DFT results

When LiYVO4 (P-421m) is calculated with the RPA on the spins' coupling (on r²SCAN+U's orbitals), the RPA energy gain of ferromagnetic over antiparallel alignment is -49 meV per magnetic atom.